First-principles data

At the r2SCAN+rVV10 level, HgTe (F-43m) shows a shear elastic modulus of 13 GPa and a Young's modulus E of 36 GPa. In experiments on it, the shear modulus is 14.6 GPa (290 K, Hill average from single-crystal stiffnesses) and the Young's modulus is 39.4 GPa (290 K, Hill average from single-crystal stiffnesses).
At the r2SCAN level, LiPbF3 (R3c) shows a shear elastic modulus of 26 GPa and a Young's modulus E of 65 GPa.
According to r2SCAN, Li2Ba5W3O15 (P6_3mc) has a shear elastic modulus of 55 GPa and a Young's modulus E of 140 GPa.
According to r2SCAN, Bi8V7MoO32 (C2) has a shear elastic modulus of 37 GPa and a Young's modulus E of 98 GPa.
At the r2SCAN level, GaSbO2 (P63/mmc) shows a shear elastic modulus of 50 GPa and a Young's modulus E of 135 GPa.
At the r2SCAN+rVV10 level, Hg5Te4Se (R3m) shows a shear elastic modulus of 13 GPa and a Young's modulus E of 35 GPa.
According to r2SCAN+U, WMo7(P2O7)8 (P-1) has a shear elastic modulus of 47 GPa and a Young's modulus E of 112 GPa.
According to r2SCAN+rVV10, PaScTc2 (Fm-3m) has a shear elastic modulus of 20 GPa and a Young's modulus E of 57 GPa.